According to DFT (r2SCAN), Ti4ZnN2 (Cmcm) has a shear modulus G of 124 GPa and a Young's modulus of elasticity of 307 GPa. At the DFT (r2SCAN) level, Sr2Ga2Te5 (Pbca) shows a ρ of 4.92 g cm⁻³, a formation energy with respect to competing phases of 111 meV per atom and a cohesive energy per atom of 3.33 eV/atom.